Simulation summary

bare Cu(100), ordered monolayer of the carboxylic acid C19H38O2 (R-COOH → RCOO* + ½ H2, R = octadecyl)
functional: BEEF-vdW on rev-vdW-DF2 geometries
remark: not checked against measurements; a small difference, which magnifies errors
reaction energy per additional molecule as coverage goes from 3.94 to 4.51 nm⁻² (negative if favourable): -3.9 eV
reaction energy per additional molecule as coverage goes from 4.51 to 5.26 nm⁻² (negative if favourable): 0.4 eV

bare Mo(110), ordered monolayer of the thiol C11H24OS (R-SH → RS* + ½ H2, R = 11-hydroxyundecyl)
functional: r2SCAN+rVV10 on rev-vdW-DF2 geometries
remark: not checked against measurements; a small difference, which magnifies errors
reaction energy per additional molecule as coverage goes from 3.58 to 4.09 nm⁻² (negative if favourable): -3.0 eV
reaction energy per additional molecule as coverage goes from 4.09 to 4.77 nm⁻² (negative if favourable): -3.5 eV

amorphous SiO2 with 4.1 OH per nm², inhibitor layer of acetic acid (bound by AcOH + OH* → C2H3O2* + H2O), 1.45 nm² cell
functional: optB88-vdW//r2SCAN+rVV10
remark: r2SCAN+rVV10 missed its lab check on layers' densities and losses; one patch of a glass that a learned potential made; the slab has a lower form
ΔE_rxn per added molecule, 0 → 0.7 nm⁻²: -0.20 eV
ΔE_rxn per added molecule, 0.7 → 1.4 nm⁻²: 0.13 eV
ΔE_rxn per added molecule, 1.4 → 2.1 nm⁻²: -0.04 eV
ΔE_rxn per added molecule, 2.1 → 2.8 nm⁻²: 0.15 eV
ΔE_rxn per added molecule, 2.8 → 3.4 nm⁻²: 0.04 eV
ΔE_rxn per added molecule, 3.4 → 4.1 nm⁻²: 0.46 eV

bare Ru(0001), inhibitor layer of butylphosphonic acid (bound by BuPO3H2 → PC4H10O3* + ½ H2), 1.57 nm² cell
functional: RPBE//r2SCAN+rVV10
remark: r2SCAN+rVV10 missed its lab check on layers' densities and losses
ΔE_rxn per added molecule, 3.8 → 4.4 nm⁻²: -0.29 eV
ΔE_rxn per added molecule, 4.4 → 5.1 nm⁻²: 2.26 eV
ΔE_rxn per added molecule, 5.1 → 5.7 nm⁻²: 2.33 eV
ΔE_rxn per added molecule, 5.7 → 6.3 nm⁻²: 7.75 eV

amorphous TiO2 with 4.1×10¹⁴ OH/cm², inhibitor layer of 3-hexyne (bound by hexyne + H* → C6H11*), lateral cell area: 1.46 nm²
functional: r2SCAN+rVV10
remark: this method missed its lab check on layers' densities and losses; one patch of a glass that a learned potential made; sensitive to the site
ΔE_rxn per added molecule, 0 → 0.7 nm⁻²: -1.95 eV
ΔE_rxn per added molecule, 0.7 → 1.4 nm⁻²: -1.74 eV
ΔE_rxn per added molecule, 1.4 → 2 nm⁻²: -1.76 eV
ΔE_rxn per added molecule, 2 → 2.7 nm⁻²: -1.59 eV
ΔE_rxn per added molecule, 2.7 → 3.4 nm⁻²: -1.24 eV

TiN(111) with θ(O) = 1 at the next N sites and θ(H) = 1/3 on top of the O, inhibitor layer of butylphosphonic acid (bound by BuPO3H2 → BuPO3H2*), lateral cell area: 1.62 nm²
functional: RPBE//r2SCAN+rVV10
remark: r2SCAN+rVV10 missed its lab check on layers' densities and losses
ΔE_rxn per added molecule, 0 → 0.6 nm⁻²: -0.20 eV
ΔE_rxn per added molecule, 0.6 → 1.2 nm⁻²: -0.61 eV
ΔE_rxn per added molecule, 1.2 → 1.8 nm⁻²: 0.30 eV
ΔE_rxn per added molecule, 1.8 → 2.5 nm⁻²: -1.50 eV
ΔE_rxn per added molecule, 2.5 → 3.1 nm⁻²: -0.25 eV
ΔE_rxn per added molecule, 3.1 → 3.7 nm⁻²: -0.60 eV

adsorbate-free monoclinic HfO2(-111) surface, ordered monolayer of the alcohol C18H38O (R-OH → RO* + H*, R = octadecyl, H* on a surface anion)
functional: r2SCAN+rVV10 on rev-vdW-DF2 geometries
remark: not checked against measurements; a small difference, which magnifies errors; at one density or more, protons moved, so the layer isn't quite the equation's product
reaction energy per additional molecule as coverage goes from 2.29 to 4.58 nm⁻² (negative if favourable): -2.8 eV

amorphous Al2O3 with 7.2 OH per nm², inhibitor layer of (dimethylamino)trimethylsilane (bound by SiMe3(NMe2) + H* → SiC3H9* + C2H7N), 1.11 nm² cell
functional: rev-vdW-DF2//r2SCAN+rVV10
remark: r2SCAN+rVV10 missed its lab check on layers' densities and losses; one patch of a glass that a learned potential made; the slab has a lower form
ΔE_rxn per added molecule, 0 → 0.9 nm⁻²: -0.98 eV
ΔE_rxn per added molecule, 0.9 → 1.8 nm⁻²: -1.01 eV
ΔE_rxn per added molecule, 1.8 → 2.7 nm⁻²: -0.85 eV
ΔE_rxn per added molecule, 2.7 → 3.6 nm⁻²: -0.15 eV

bare W(110) surface, inhibitor layer of butanal (bound by butanal → C4H7O* + ½ H2), lateral cell area: 1.48 nm²
functional: r2SCAN+rVV10
remark: this method missed its lab check on layers' densities and losses
ΔE_rxn per added molecule, 4 → 4.7 nm⁻²: -0.26 eV

adsorbate-free Cu2O(111), ordered monolayer of the phosphonic acid C11H23O3P (R-PO(OH)2 → RPO3H* + H*, R = undec-10-enyl, H* on a surface anion)
functional: r2SCAN+rVV10 on rev-vdW-DF2 geometries
remark: not checked against measurements; a non-stoichiometric surface may be more stable; a small difference, which magnifies errors; at one density or more, not every molecule is bonded to the surface; at one density or more, protons moved, so the layer isn't quite the equation's product; at one density or more, includes a rearrangement of the surface
reaction energy per additional molecule as coverage goes from 3.23 to 4.84 nm⁻² (negative if favourable): -2.6 eV

adsorbate-free monoclinic WO3(001) surface, ordered monolayer of the phosphonic acid C10H6F17O3P (R-PO(OH)2 → RPO3H* + H*, R = 1H,1H,2H,2H-perfluorodecyl, H* on a surface anion)
functional: rev-vdW-DF2
remark: not checked against measurements; a small difference, which magnifies errors; at one density or more, protons moved, so the layer isn't quite the equation's product
reaction energy per additional molecule as coverage goes from 1.84 to 3.69 nm⁻² (negative if favourable): -2.6 eV

amorphous Si3N4 with surface densities of 4.3 NH2 and 4.3 NH per nm², inhibitor layer of isopropanol (bound by iPrOH → C3H7O* + H*, opening a bond of the surface), lateral cell area: 1.16 nm²
functional: HSE06-D3(BJ)//r2SCAN+rVV10
remark: r2SCAN+rVV10 missed its lab check on layers' densities and losses; one more molecule would fit; one patch of a glass that a learned potential made; sensitive to the site; the slab has a lower form; this layer may not form
ΔE_rxn per added molecule, 0.9 → 1.7 nm⁻²: -1.49 eV
ΔE_rxn per added molecule, 1.7 → 2.6 nm⁻²: -0.76 eV